Calculated properties

Formula & Space group & Method & Magnetisation [T] & Spin polarisation at Fermi level [%] \\
\hline
Pd14AgAl & Amm2 & r2SCAN & 0.16 & -59 \\